{"compound": "Ba2CuO3 (barium copper oxide)", "space_group": "No. 71", "system": "(010) face, 4.1 Å thick", "method": "PBE+D3(BJ)", "remark": "doubtful: it includes the strain energy of another functional's geometry", "surface energy σ [J m⁻²]": 0.83}